DFT results

RPA@r2SCAN run on AgCRuSc2 in P4/mmm finished: ΔEf = -0.4 eV/atom
PBEsol run on Al2Ta3Zr in Fmm2 finished: polycrystalline longitudinal sound velocity = 5.179 km/s, transverse acoustic velocity vT in polycrystalline form = 2.954 km/s, Debye temperature ΘD from the average sound velocity = 375.9 K
MACE-MPA-0 (machine-learned potential) run on As2Cd2CuO8 in P-1 finished: softest optical mode frequency at q = 0 (negative if unstable) = 64.82 cm-1
HSE06 run on Al4Cu3PdZr4 in P2/m finished: total magnetic moment per atom = 0.4 μ_B/atom